DFT results

According to rev-vdW-DF2, the band of the symmetric Si-O stretch of O bonded to C and Si (mixed with the skeletal bend at Si bonded to C and three O; one mode per cell) at the reacting site after the step O-H* + SiPh(OMe)3 → O-SiPh(OMe)2* + MeOH on α-cristobalite SiO2(101) with 4.9 single silanols per nm² (1.6 nm² cell) (remark: the product may have lower forms) has an average length of the stretching bonds of 1.654 Å.